Computed values

PdNiGe2 (#11) (-0.5% isotropic strain within the (001) plane) was studied in DFT-PBE, where its V/N equals 15.1 Å3/atom. Within DFT-HSE06, orthorhombic perovskite BaTiO3 (+1% isotropic strain within the (001) plane) is found to have a calculated smallest valence-to-conduction band gap at the same k-point of 4.414 eV. As measured, unstrained BaTiO3 (tetragonal, P4mm) has a smallest direct gap of 3.05 eV (single crystal, 298 K, from k^2 extrapolation, optical absorption edge). Within DFT-PBE, ScInN2 (#166) (+0.75% [0001] uniaxial strain) is found to have a V/N of 12.3 Å3/atom. Within SevenNet-l3i5 (machine-learned potential), RbBiRu2O6 (#123) is found to have a formation energy of -0.99 eV per atom. Within DFT-r2SCAN, MgCuO2 (P-6m2) is found to have a D(EF) of 0.358 states/eV per atom, an avg. Fermi velocity vF of 3.382 10⁵ m/s, a DOS spin polarization near EF of -2.01 % and a maximum spin magnetic moment on a single atom of 0.335 Bohr magnetons. tetragonal perovskite KNbO3 was studied in DFT-PBE, where its calculated smallest valence-to-conduction band gap at the same k-point equals 2.483 eV. Within DFT-PBEsol, InGa2Sb3 (#119) is found to have a lowest zone-center optical phonon frequency (negative if imaginary) of 41.47 cm^-1. ScGa2AlO6 (R3) was studied in MACE-MPA-0+D3(BJ) (machine-learned potential), where its K0 equals 202 GPa. Within DFT-PBEsol, Pt2GeSi (Pmn21) (+0.75% uniaxial strain along [010]) is found to have a V/N of 15.6 Å3/atom. BAl2N2As (#119) was studied in DFT (LDA), where its formation energy equals -0.58 eV per atom. Within DFT-PBE, Zr2SnPtS8 (C2/m) (-1.2% biaxial strain in the (100) plane) is found to have a length of lattice vector a of 12.33 Å, a unit cell dimension b of 7.282 Å, a c of 7.257 Å, a theoretical density of 4.538 g/cm^3, a mean nearest-neighbour (NN) spacing of 2.477 Å and a shortest center-to-vertex distance in the Sn coordination polyhedron of 2.552 Å. Within MACE-MPA-0 (machine-learned potential), FePd2PtNi4 (P4mm) is found to have a K0 of 199 GPa. Li4AgInSn2 (#166) was studied in PET-OMat-S (machine-learned potential), where its K0 equals 37 GPa. Within DFT-PBEsol, PrCuAl3 (#107) (+0.75% [110]/[001] shear strain) is found to have a mean nearest-neighbour (NN) spacing of 2.540 Å, a shortest center-to-vertex distance in the Pr coordination polyhedron of 3.104 Å and a maximum first-shell bond length around praseodymium of 3.394 Å. Within DFT-PBEsol, MnNiF4 (#65) (remark: doubtful) is found to have an electron effective mass of 2.45 m_0. GaAlPSb (#25) was studied in optB88-vdW (remark: without LO-TO splitting), where its ω_max(Γ) equals 380 cm^-1. TiMoCN (#156) (+0.5% [1-100] uniaxial strain) was studied in AM05, where its V/N equals 10.0 Å3/atom. Within PBE0@PBE, GeBiSb3Te7 (#156) (+0.5% isotropic strain within the (0001) plane) (remark: doubtful: the step to a band edge, which was taken from another method's bands, may not hold here) is found to have a calculated smallest valence-to-conduction band gap at the same k-point of 0.767 eV. Within DFT-PBEsol, PtNi2GeSi2 (Pm) is found to have a formation energy of -0.46 eV per atom. BAlAsBi (R3m) was studied in DFT-PBEsol (remark: doubtful: the gap is so narrow that the bands may be inverted), where its electron effective mass equals 0.04 m_0. Within DFT-PBEsol, Ba2LaVO6 (C2/m) is found to have a theoretical density of 6.226 g/cm^3, a mean nearest-neighbour (NN) spacing of 2.108 Å, a length of lattice vector a of 10.29 Å, a unit cell dimension b of 5.929 Å, a c of 6.002 Å and a conventional unit cell angle β of 125.3 °. MnCl2 (#166) (cell parameters taken from CoCl2) was studied in PBE+U, where its net magnetic moment μ equals 1.67 μB/atom. NaAgBr2 (#123) was studied in DFT (LDA), where its calculated electronic band gap equals 0.68 eV. InLiO (#123) was studied in DFT-PBEsol, where its density of states N(E) averaged over approximately EF ± 0.2 eV equals 0.152 states/eV per atom.